With r²SCAN + SOC, we obtain for hole transport in Hf$_3$O$_8$Sn (space group P2) a Seebeck coefficient (1e+18 cm⁻³ doping, 900 K) of 884 μV K⁻¹, a Seebeck coefficient (1e+19 cm⁻³ doping, 900 K) of 686 μV K⁻¹, a Seebeck coefficient (1e+20 cm⁻³ doping, 900 K) of 488 μV K⁻¹ and a Seebeck coefficient (1e+21 cm⁻³ doping, 900 K) of 292 μV K⁻¹.

With r²SCAN+rVV10, we obtain for Cs2P2Se6 (space group Immm) (at 300 K) a frequency at 50% cumulative lattice thermal conductivity for 100 nm grains of 29 1/cm and a frequency at 90% cumulative lattice thermal conductivity for 100 nm grains of 393 1/cm.